First-principles data

According to hybrid DFT (HSE06), ordered Ta0.5Nb0.5Pd (space group P4/mmm, tetragonal) has a density of states within about 0.2 eV of the Fermi energy of 0.647 states/eV per atom. At the DFT (LDA) level, B2 CoTi (space group Pm-3m) shows a magnetization M of 0.0 μB per atom.